Simulation summary

## B1 MgO, vacancy-B pair (V_O–B_Mg)
DFT-HSE06 results
remark: B_Mg–v_O can rearrange into a lower defect
total spin moment for q = +3: 0 μ_B
total spin moment for q = +2: 1 μ_B
total spin moment for q = +1: 0 μ_B
total spin moment for q = 0: 1 μ_B
total spin moment for q = -1: 2 μ_B

## CaF2 (space group #225), vacancy-La pair (V_F–La_Ca)
DFT-HSE06 results
total spin moment for q = +1: 1 μ_B
total spin moment for q = 0: 0 μ_B
total spin moment for q = -1: 1 μ_B
total spin moment for q = -2: 2 μ_B